Calculated properties

protonolysis reaction SiHCl3(g) + HN(CH3)2(g) → SiHCl2N(CH3)2(g) + HCl(g) by transition-state theory with Eckart tunneling on PW6B95-D3(BJ)//ωB97X-D3(BJ) (remark: the same calculation in ωB97M-V missed its lab check on rates) => log10 of the rate constant in cm³ molecule⁻¹ s⁻¹ (100 °C, high-pressure limit) -18.2, log10 of the rate constant in cm³ molecule⁻¹ s⁻¹ (200 °C, high-pressure limit) -17.4, log10 of the rate constant in cm³ molecule⁻¹ s⁻¹ (300 °C, high-pressure limit) -17.0, log10 of the rate constant in cm³ molecule⁻¹ s⁻¹ (400 °C, high-pressure limit) -16.6
the gas-phase insertion SiH2Cl2 + SiCl2 → SiH2ClSiCl3 by transition-state theory with Eckart tunneling on PW6B95-D3(BJ)//ωB97X-D3(BJ) (remark: the same calculation in ωB97M-V missed its lab check on rates; may be far slower at low pressure) => log10 of the rate constant in cm³ molecule⁻¹ s⁻¹ (100 °C, high-pressure limit) -19.7, log10 of the rate constant in cm³ molecule⁻¹ s⁻¹ (200 °C, high-pressure limit) -18.6, log10 of the rate constant in cm³ molecule⁻¹ s⁻¹ (300 °C, high-pressure limit) -17.9, log10 of the rate constant in cm³ molecule⁻¹ s⁻¹ (400 °C, high-pressure limit) -17.4
gas-phase reaction HfI4 + Si(OH)(OSiH3)3 → Hf(OSi(OSiH3)3)I3 + HI, second reactant: a molecular model of a lone silanol; surface modeled: silica by transition-state theory with Eckart tunneling on PBE0-D3(BJ)//ωB97X-D3(BJ) (remark: not checked against measurements; another of the model's groups binds in the highest saddle, which may lie too low; overstated, as the saddle lies below the reactants) => log10 of the rate constant in cm³ molecule⁻¹ s⁻¹ (100 °C, high-pressure limit) -15.6, log10 of the rate constant in cm³ molecule⁻¹ s⁻¹ (200 °C, high-pressure limit) -16.0, log10 of the rate constant in cm³ molecule⁻¹ s⁻¹ (300 °C, high-pressure limit) -16.2, log10 of the rate constant in cm³ molecule⁻¹ s⁻¹ (400 °C, high-pressure limit) -16.3
gas-phase oxidative addition of HCl to CuI to form CuHClI by transition-state theory with Eckart tunneling on PW6B95-D3(BJ)//ωB97X-D3(BJ) (remark: the same calculation in ωB97M-V missed its lab check on rates; needs a change of spin, so may be far slower; may be far slower at low pressure; a path in another spin may be far faster) => log10 of the rate constant in cm³ molecule⁻¹ s⁻¹ (100 °C, triplet path, high-pressure limit) -43.8, log10 of the rate constant in cm³ molecule⁻¹ s⁻¹ (200 °C, triplet path, high-pressure limit) -36.9, log10 of the rate constant in cm³ molecule⁻¹ s⁻¹ (300 °C, triplet path, high-pressure limit) -32.4, log10 of the rate constant in cm³ molecule⁻¹ s⁻¹ (400 °C, triplet path, high-pressure limit) -29.2
the gas-phase protolysis BCl3 + HN(CH3)2 → BCl2N(CH3)2 + HCl by transition-state theory with Eckart tunneling on ωB97M-V//ωB97X-D3(BJ) (remark: this method missed its lab check on rates; overstated, as the saddle lies below the reactants) => log10 of the rate constant in cm³ molecule⁻¹ s⁻¹ (100 °C, high-pressure limit) -13.8, log10 of the rate constant in cm³ molecule⁻¹ s⁻¹ (200 °C, high-pressure limit) -13.9, log10 of the rate constant in cm³ molecule⁻¹ s⁻¹ (300 °C, high-pressure limit) -14.0, log10 of the rate constant in cm³ molecule⁻¹ s⁻¹ (400 °C, high-pressure limit) -14.0
gas-phase ligand-exchange reaction Rh(CH2CHCH2)(CO)2 + SiH3N(CH3)2 → Rh(N(CH3)2)(CO)2 + SiH3CH2CHCH2 by transition-state theory with Eckart tunneling on r2SCAN-D4//ωB97X-D3(BJ) (remark: not checked against measurements) => log10 of the rate constant in cm³ molecule⁻¹ s⁻¹ (100 °C, high-pressure limit) -32.4, log10 of the rate constant in cm³ molecule⁻¹ s⁻¹ (200 °C, high-pressure limit) -29.1, log10 of the rate constant in cm³ molecule⁻¹ s⁻¹ (300 °C, high-pressure limit) -26.9, log10 of the rate constant in cm³ molecule⁻¹ s⁻¹ (400 °C, high-pressure limit) -25.3
vapor-phase conversion of TaCl5 to Ta((CH3)3CNH)Cl4 by protonolysis with (CH3)3CNH2 (byproduct HCl) by transition-state theory with Eckart tunneling on r2SCAN-D4//ωB97X-D3(BJ) (remark: the same calculation in ωB97M-V missed its lab check on rates) => log10 of the rate constant in cm³ molecule⁻¹ s⁻¹ (100 °C, high-pressure limit) -19.3, log10 of the rate constant in cm³ molecule⁻¹ s⁻¹ (200 °C, high-pressure limit) -18.4, log10 of the rate constant in cm³ molecule⁻¹ s⁻¹ (300 °C, high-pressure limit) -17.8, log10 of the rate constant in cm³ molecule⁻¹ s⁻¹ (400 °C, high-pressure limit) -17.3
gas-phase reaction HfI4 + SiCl(OSiH3)3 → HfClI3 + SiI(OSiH3)3, second reactant: a molecular model of a chloride; surface modeled: silica by transition-state theory with Eckart tunneling on r2SCAN-D4//ωB97X-D3(BJ) (remark: not checked against measurements; another of the model's groups binds in the highest saddle, which may lie too low) => log10 of the rate constant in cm³ molecule⁻¹ s⁻¹ (100 °C, high-pressure limit) -29.3, log10 of the rate constant in cm³ molecule⁻¹ s⁻¹ (200 °C, high-pressure limit) -26.8, log10 of the rate constant in cm³ molecule⁻¹ s⁻¹ (300 °C, high-pressure limit) -25.0, log10 of the rate constant in cm³ molecule⁻¹ s⁻¹ (400 °C, high-pressure limit) -23.8
gas-phase reaction Ru(C2H5)Cp(CO)2 + SiF(OSiH3)3 → RuCpF(CO)2 + Si(OSiH3)3(CH2CH3), second reactant: a molecular model of a fluoride; surface modeled: silica by transition-state theory with Eckart tunneling on PW6B95-D3(BJ)//ωB97X-D3(BJ) (remark: not checked against measurements; part of the path wasn't followed, so the barrier may be higher) => log10 of the rate constant in cm³ molecule⁻¹ s⁻¹ (100 °C, high-pressure limit) -43.7, log10 of the rate constant in cm³ molecule⁻¹ s⁻¹ (200 °C, high-pressure limit) -38.0, log10 of the rate constant in cm³ molecule⁻¹ s⁻¹ (300 °C, high-pressure limit) -34.3, log10 of the rate constant in cm³ molecule⁻¹ s⁻¹ (400 °C, high-pressure limit) -31.7
gas-phase oxidative addition of HI to PtCl2(CO) to form PtHCl2I(CO) by transition-state theory with Eckart tunneling on ωB97M-V//ωB97X-D3(BJ) (remark: this method missed its lab check on rates; overstated, as the saddle lies below the reactants; may be far slower at low pressure) => log10 of the rate constant in cm³ molecule⁻¹ s⁻¹ (100 °C, high-pressure limit) -9.9, log10 of the rate constant in cm³ molecule⁻¹ s⁻¹ (200 °C, high-pressure limit) -10.4, log10 of the rate constant in cm³ molecule⁻¹ s⁻¹ (300 °C, high-pressure limit) -10.8, log10 of the rate constant in cm³ molecule⁻¹ s⁻¹ (400 °C, high-pressure limit) -11.1
the gas-phase addition Nb((CH3)3CN)(N(CH3)2)3 + H2O → Nb((CH3)3CNH)(N(CH3)2)3(OH) by transition-state theory with Eckart tunneling on PBE0-D3(BJ)//ωB97X-D3(BJ) (remark: not checked against measurements; may be far slower at low pressure) => log10 of the rate constant in cm³ molecule⁻¹ s⁻¹ (100 °C, high-pressure limit) -17.0, log10 of the rate constant in cm³ molecule⁻¹ s⁻¹ (200 °C, high-pressure limit) -16.3, log10 of the rate constant in cm³ molecule⁻¹ s⁻¹ (300 °C, high-pressure limit) -15.8, log10 of the rate constant in cm³ molecule⁻¹ s⁻¹ (400 °C, high-pressure limit) -15.4
gas-phase reaction SiCl3(CH2CH2CH3) + Si(OH)3(Si(OH)3) → Si(OH)3(SiCl2(CH2CH2CH3)) + SiCl(OH)3, second reactant: a molecular model of an oxygen vacancy, which is an Si-Si bond; surface modeled: silica by transition-state theory with Eckart tunneling on ωB97M-V//ωB97X-D3(BJ) (remark: not checked against measurements; another of the model's groups binds in the highest saddle, which may lie too low) => log10 of the rate constant in cm³ molecule⁻¹ s⁻¹ (100 °C, high-pressure limit) -47.4, log10 of the rate constant in cm³ molecule⁻¹ s⁻¹ (200 °C, high-pressure limit) -41.1, log10 of the rate constant in cm³ molecule⁻¹ s⁻¹ (300 °C, high-pressure limit) -37.0, log10 of the rate constant in cm³ molecule⁻¹ s⁻¹ (400 °C, high-pressure limit) -34.1